r2SCAN meta-GGA predicts that Ba2Bi (I4/mmm, No. 139) has a crystallographic density D_x of 5.89 g/cm^3, an energy above the lowest-energy combination of other phases of 23 meV/atom, a cohesive energy of 3.11 eV per atom and a N(E_F) of 0.40 per eV per atom. r2SCAN+rVV10 predicts that NaPb2SbS4 (C2, No. 5) has a crystallographic density D_x of 5.77 g/cm^3, an energy above the lowest-energy combination of other phases of 30 meV/atom and a cohesive energy of 3.52 eV per atom. r2SCAN meta-GGA predicts that Ga3SbSe2Br2 (Imm2, No. 44) has a crystallographic density D_x of 4.48 g/cm^3, an energy above the lowest-energy combination of other phases of 32 meV/atom and a cohesive energy of 3.01 eV per atom. r2SCAN meta-GGA gives RbSbO3 (Fd-3m, No. 227) a crystallographic density D_x of 5.64 g/cm^3, an energy above the lowest-energy combination of other phases of 48 meV/atom and a cohesive energy of 4.06 eV per atom. r2SCAN meta-GGA gives Li3BiBr3Cl3 (P31m, No. 157) a crystallographic density D_x of 3.52 g/cm^3, an energy above the lowest-energy combination of other phases of 61 meV/atom and a cohesive energy of 3.01 eV per atom. GGA-PBE predicts that C15 NaPt2 (Fd-3m, No. 227) has a crystallographic density D_x of 12.61 g/cm^3, an energy above the lowest-energy combination of other phases of -221 meV/atom, a cohesive energy of 4.41 eV per atom and a N(E_F) of 0.37 per eV per atom. r2SCAN meta-GGA gives P2O3S2 (R3, No. 146) a crystallographic density D_x of 2.40 g/cm^3, an energy above the lowest-energy combination of other phases of 35 meV/atom and a cohesive energy of 4.35 eV per atom. r2SCAN+U gives Cs2KCoF6 (Fm-3m, No. 225) a crystallographic density D_x of 4.35 g/cm^3 and an energy above the lowest-energy combination of other phases of -45 meV/atom. r2SCAN meta-GGA gives KAg3S2 (P-3m1) a crystallographic density D_x of 4.30 g/cm^3 and a cohesive energy of 3.04 eV per atom. r2SCAN+rVV10 gives Li2VO2N (Cmc2_1, No. 36) a crystallographic density D_x of 2.90 g/cm^3 and a cohesive energy of 5.16 eV per atom. r2SCAN meta-GGA predicts that K2LiCaAg (P4/nmm, No. 129) has a crystallographic density D_x of 1.83 g/cm^3, an energy above the lowest-energy combination of other phases of 56 meV/atom, a cohesive energy of 1.72 eV per atom and a N(E_F) of 0.64 per eV per atom. r2SCAN+U gives CoF3 (C2/c, No. 15) a crystallographic density D_x of 4.01 g/cm^3. Experimentally, CoF3 (phase not stated) has a density of 3.88 g/cm³ (hexagonal crystals). r2SCAN meta-GGA predicts that Y3H2S2 (R-3m, No. 166) has a crystallographic density D_x of 4.62 g/cm^3, an energy above the lowest-energy combination of other phases of 15 meV/atom, a cohesive energy of 4.93 eV per atom and a N(E_F) of 0.31 per eV per atom. r2SCAN meta-GGA gives ScOs (Pm-3m, No. 221) a crystallographic density D_x of 11.87 g/cm^3, a cohesive energy of 6.42 eV per atom and a N(E_F) of 1.13 per eV per atom. r2SCAN meta-GGA predicts that Sr2Zn5Si3 (P4mm, No. 99) has a crystallographic density D_x of 5.10 g/cm^3, an energy above the lowest-energy combination of other phases of 2 meV/atom, a cohesive energy of 2.85 eV per atom and a N(E_F) of 0.25 per eV per atom. r2SCAN+rVV10 gives Li3LuF6 (C2/m) a crystallographic density D_x of 4.77 g/cm^3, an energy above the lowest-energy combination of other phases of 95 meV/atom and a cohesive energy of 5.09 eV per atom.